DFT results

We ran HSE06 ΔSCF on an O atom (bonded to 1 H at 1.00 Å, 1 Ga at 1.88 Å and 1 In at 2.12 Å; bonded to the added H; 2.5 Å into the amorphous InGa3Zn2O8 from the interface) at a Ga vacancy with added 2 H (charge -1; 2.9 Å into the amorphous InGa3Zn2O8 from the interface) in a stack of amorphous HfO2 on amorphous InGa3Zn2O8 (remark: atoms' shifts narrowly missed their lab check; one small model of the interface; includes a wider rearrangement of the stack) and found that its core-level O 1s binding-energy shift (relative to the same atom without the defect) is 1.30 eV.
When an O atom (bonded to 3 In at 2.01 to 2.11 Å) in In-Ga-Zn oxide (amorphous, 10:1:1 metal atomic ratio) (quenched, defect-free, sample ID 7) is calculated with HSE06 on r2SCAN geometries (remark: such values missed their lab check; a learned potential made the glass), the quadrupole coupling C_Q of ¹⁷O is -2.27 MHz.
We ran r2SCAN+rVV10 on initially bare InP(110), after adsorbing 12.2 O per nm² (1.47 nm² cell) (remark: a rebuilt layer, which a real surface needn't reach; this method missed its lab check on level shifts) and found that its highest occupied level of the slab's upper half (relative to vacuum) is -5.96 eV and its lowest unoccupied level of the slab's upper half (relative to vacuum) is -4.36 eV.
When a Si atom (in Cl5Si2; bonded to 2 Cl and Si, and to O of the surface) of the adsorbed product of the step O-H* + Si2Cl6 → O-Si(SiCl3)Cl2* + HCl (SiCl3 = trichlorosilyl) on GaAs(110), with one OH on each top Ga and one H on each top As (coverage 0.74 per nm²) is calculated with r2SCAN ΔSCF on r2SCAN+rVV10 geometries (remark: not checked against measurements; the surface is metastable, as it has a lower form; the product may have lower forms), the core-level Si 2p3/2 binding-energy shift (relative to Si bonded to 3 Cl and Si in gaseous Si2Cl6) is -1.90 eV, the initial-state part of the Si 2p3/2 shift (relative to Si bonded to 3 Cl and Si in gaseous Si2Cl6) is -0.80 eV and the final-state (screening) part of the Si 2p3/2 shift (relative to Si bonded to 3 Cl and Si in gaseous Si2Cl6) is -1.10 eV.